CsTeF5 in Pnma, holes / r²SCAN + SOC (remark: The holes are so heavy that they may hop rather than move in bands, which the calculation assumes) / Seebeck coefficient at 900 K and a carrier concentration of 1e+18 cm⁻³ 850 μV/K / Seebeck coefficient at 900 K and a carrier concentration of 1e+19 cm⁻³ 652 μV/K / Seebeck coefficient at 900 K and a carrier concentration of 1e+20 cm⁻³ 453 μV/K / Seebeck coefficient at 900 K and a carrier concentration of 1e+21 cm⁻³ 254 μV/K
BaNb2O3(AsO4)2 in R-3m / DFT (r2SCAN) / nearest-neighbour bond length d(As–O) 1.65 Å / nearest-neighbour bond length d(Nb–O) 1.89 Å / nearest-neighbour bond length d(Ba–O) 2.90 Å
RbMn2Cl5 in Cmcm / r²SCAN+U+rVV10 / Rb a-axis RMS displacement at 298 K 0.123 Å / r.m.s. amplitude of vibration of rubidium parallel to the b axis at 298 K 0.180 Å / rms displacement of Rb along c at 298 K 0.149 Å / Mn a-axis RMS displacement at 298 K 0.137 Å / r.m.s. amplitude of vibration of manganese parallel to the b axis at 298 K 0.121 Å / rms displacement of Mn along c at 298 K 0.117 Å
CaVP2O7 in P-1, T = 300 K / r²SCAN+U / lattice thermal conductivity 3.0 W m⁻¹ K⁻¹ / κ_lat without phonon-isotope scattering 3.0 W m⁻¹ K⁻¹ / phonon thermal conductivity for a grain size of 100 nm 2.5 W m⁻¹ K⁻¹ / lattice thermal diffusivity (D_lat) 1.3 mm²/s / ρc_v 2.34 MJ/(m³ K) / heat-capacity-weighted anharmonic linewidth (% of frequency) 2.4
La2ScRhO6 in P2_1/c, T = 300 K / DFT (r2SCAN) / 50% thermal conductivity accumulation frequency at 100 nm grain size 66 cm⁻¹ / 90% thermal conductivity accumulation frequency at 100 nm grain size 200 cm⁻¹
Sr6MnO8 in Fm-3m / r²SCAN+U and HSE06 / frequency of the strongest IR mode 321 cm⁻¹ / intensity of the strongest infrared line 3103 km/mol / sum of IR intensities 9514 km/mol / largest ωLO among the polar modes 525 cm⁻¹
TiP2O6F2 in P-3 / r²SCAN+rVV10 / mean Ti on-site force constant 398 N/m / mean P on-site force constant 1043 N/m / mean O on-site force constant 375 N/m / mean F on-site force constant 254 N/m
Cs3BAs2 in C2/c, holes in the valence band / r²SCAN + SOC / Seebeck coefficient at 300 K and a carrier concentration of 1e+18 cm⁻³ 692 μV/K / Seebeck coefficient at 300 K and a carrier concentration of 1e+19 cm⁻³ 494 μV/K / Seebeck coefficient at 300 K and a carrier concentration of 1e+20 cm⁻³ 298 μV/K / Seebeck coefficient at 300 K and a carrier concentration of 1e+21 cm⁻³ 109 μV/K
Li2WO4 in R-3, at 600 K / DFT (r2SCAN) / lattice thermal conductivity 1.8 W m⁻¹ K⁻¹ / κ_lat without phonon-isotope scattering 1.8 W m⁻¹ K⁻¹ / phonon thermal conductivity for a grain size of 100 nm 1.5 W m⁻¹ K⁻¹ / lattice thermal diffusivity (D_lat) 0.64 mm²/s / ρc_v 2.77 MJ/(m³ K) / heat-capacity-weighted anharmonic linewidth (% of frequency) 5.9
PbLuCuSe3 in Cmcm / DFT (r2SCAN) / high-frequency dielectric constant ε∞ 10.4 / refractive index 3.22 / double refraction 0.191 / sub-bandgap reflectance 0.276 / electronic polarizability volume 25.5 Å³ per formula unit / largest ωLO among the polar modes 197 cm⁻¹
MgIn2GeN4 in I-42m, T = 300 K / DFT (r2SCAN) / 50% thermal conductivity accumulation frequency at 100 nm grain size 102 cm⁻¹ / 90% thermal conductivity accumulation frequency at 100 nm grain size 197 cm⁻¹
Ga5P3Se3 in Pmm2, T = 300 K / DFT (r2SCAN) / lattice thermal conductivity 12 W m⁻¹ K⁻¹ / κ_lat without phonon-isotope scattering 13 W m⁻¹ K⁻¹ / phonon thermal conductivity for a grain size of 100 nm 6.0 W m⁻¹ K⁻¹ / lattice thermal diffusivity (D_lat) 7.3 mm²/s / ρc_v 1.67 MJ/(m³ K) / heat-capacity-weighted anharmonic linewidth (% of frequency) 0.77
NdNi2As2 in P4/nmm / DFT (r2SCAN) / total e–ph coupling constant 0.50 / percentage of the electron-phonon coupling constant λ from the three lowest branches 51 % / superconducting critical temperature Tc in the absence of 4f moments 0.79 K / Tc (anisotropic gap, no 4f moments) 1.8 K / McMillan estimate of Tc with the 4f electrons treated as non-magnetic 0.90 K / Allen–Dynes Tc neglecting 4f magnetic moments 0.92 K
TlSe-type thallium indium diselenide, holes in the valence band / HSE06 + SOC / Seebeck coefficient at 900 K and a carrier concentration of 1e+18 cm⁻³ 514 μV/K / Seebeck coefficient at 900 K and a carrier concentration of 1e+19 cm⁻³ 354 μV/K / Seebeck coefficient at 900 K and a carrier concentration of 1e+20 cm⁻³ 169 μV/K
La2Ni2Zn in Immm / DFT (r2SCAN) / lanthanum phonon band centre 83 cm⁻¹ / nickel phonon band centre 106 cm⁻¹ / zinc phonon band centre 135 cm⁻¹
MnSb2Se4 in C2/m / r²SCAN+rVV10 and PBEsol+U / frequency of the strongest IR mode 108 cm⁻¹ / intensity of the strongest infrared line 560 km/mol / sum of IR intensities 2956 km/mol / largest ωLO among the polar modes 228 cm⁻¹
TlPO3 in P21/c / hybrid DFT (HSE06) / high-frequency dielectric constant ε∞ 3.09 / refractive index 1.76 / double refraction 0.046 / sub-bandgap reflectance 0.076 / electronic polarizability volume 8.04 Å³ per formula unit
magnesium zirconate (MgZrO3) in R3c, T = 300 K / DFT (r2SCAN) / cubic force at classical thermal amplitudes (% of harmonic) 15 / percent of heat-carrying phonon scattering due to four-phonon processes 3 / percentage contribution of tunneling to thermal conductivity 4
τ-boride Ti3Ni20B6 / DFT (r2SCAN) / 1D u_rms(Ti) at 0 K 0.042 Å / 1D u_rms(Ni) at 0 K 0.038 Å / 1D u_rms(B) at 0 K 0.058 Å
Bi2CoRuO8 in Cmmm, T = 300 K / r²SCAN+U / lattice thermal conductivity along the a axis within a single 100 nm grain 7.7 W m⁻¹ K⁻¹ / κL along b in a single 100 nm grain 7.1 W m⁻¹ K⁻¹ / grain-interior phonon thermal conductivity parallel to c at 100 nm grain size 8.0 W m⁻¹ K⁻¹
Zr6N in P-31m / DFT (r2SCAN) / plasma energy ħω_p along a 2.4 eV / plasma frequency ωp along c 2.7 eV
CsAuS3 in C2/c / r²SCAN+rVV10 / Cs a-axis RMS displacement at 298 K 0.195 Å / r.m.s. amplitude of vibration of cesium parallel to the b axis at 298 K 0.170 Å / rms displacement of Cs along c at 298 K 0.166 Å / Au a-axis RMS displacement at 298 K 0.141 Å / r.m.s. amplitude of vibration of gold parallel to the b axis at 298 K 0.162 Å / rms displacement of Au along c at 298 K 0.163 Å
cubic cesium tin(IV) bromide / hybrid DFT (HSE06) / high-frequency dielectric constant ε∞ 3.32 / refractive index 1.82 / double refraction 0.000 / sub-bandgap reflectance 0.085 / electronic polarizability volume 32.6 Å³ per formula unit
CaYbH2Cl2 in P4mm, at 600 K / DFT (r2SCAN) / 50% quantile of the κL-weighted phonon frequency distribution 55 cm⁻¹ / 90% quantile of the κL-weighted phonon frequency distribution 188 cm⁻¹
2H-molybdenum sulfide selenide, holes in the valence band / r²SCAN + SOC (remark: The undoped crystal's own electrons and holes change the coefficient by 10 μV/K or more up to 10¹⁸ per cm³ at 900 K, and the second set's often at heavier doping and lower temperature too. Those values hang on the gap, and on giving electrons and holes the same relaxation time. r2SCAN usually makes a gap too narrow. HSE06 gives these bands a gap of 1.35 eV) / Seebeck coefficient at 300 K and a carrier concentration of 1e+18 cm⁻³ 467 μV/K / Seebeck coefficient at 300 K and a carrier concentration of 1e+19 cm⁻³ 272 μV/K / Seebeck coefficient at 300 K and a carrier concentration of 1e+20 cm⁻³ 110 μV/K / Seebeck coefficient at 300 K and a carrier concentration of 1e+21 cm⁻³ 27 μV/K
Zr3Al in Pm-3m / DFT (r2SCAN) / intrinsic resistivity at 300 K 37.0 uOhm cm [experimental value: resistivity 93 μΩ cm (293 K)]
Ba4Au2AsP in P2/m / r²SCAN+rVV10 / 1D u_rms(Ba) at 0 K 0.042 Å / 1D u_rms(Au) at 0 K 0.045 Å / 1D u_rms(As) at 0 K 0.049 Å / 1D u_rms(P) at 0 K 0.059 Å
Sc2O2Se in P6_3/mmc / DFT (r2SCAN) / nearest-neighbour bond length d(Sc–O) 2.13 Å / nearest-neighbour bond length d(Sc–Se) 2.81 Å
BaPtF in R-3m, holes / r²SCAN + SOC (remark: The undoped crystal's own electrons and holes change the coefficient by 10 μV/K or more up to 10¹⁹ per cm³ at 600 K and up to 10²⁰ at 900 K, and the second set's often at heavier doping and lower temperature too. Those values, of which some even have their sign reversed, hang on the gap, and on giving electrons and holes the same relaxation time. r2SCAN usually makes a gap too narrow. HSE06 gives these bands a gap of 0.75 eV) / Seebeck coefficient at 900 K and a carrier concentration of 1e+18 cm⁻³ -201 μV/K / Seebeck coefficient at 900 K and a carrier concentration of 1e+19 cm⁻³ -134 μV/K / Seebeck coefficient at 900 K and a carrier concentration of 1e+20 cm⁻³ 343 μV/K / Seebeck coefficient at 900 K and a carrier concentration of 1e+21 cm⁻³ 235 μV/K
CoMnSe2 in P-4m2, T = 300 K / r²SCAN+rVV10 / cubic force at classical thermal amplitudes (% of harmonic) 22 / percent of heat-carrying phonon scattering due to four-phonon processes 18 / percentage contribution of tunneling to thermal conductivity 1
BaNi(SeO4)2 in R-3 / r²SCAN+U / 1D u_rms(Ba) at 0 K 0.041 Å / 1D u_rms(Ni) at 0 K 0.041 Å / 1D u_rms(Se) at 0 K 0.036 Å / 1D u_rms(O) at 0 K 0.062 Å
Na5Dy4Si4O16F in I-4 / DFT (r2SCAN) / largest phonon frequency in the Brillouin zone 1042 cm⁻¹ / highest zone-center longitudinal optical phonon frequency 1039 cm⁻¹ / average phonon frequency ⟨ω⟩ 388 cm⁻¹ / ΘD from the first moment of the phonon DOS 745 K / widest gap in the phonon density of states 284 cm⁻¹ / zero-point energy 72.2 meV per atom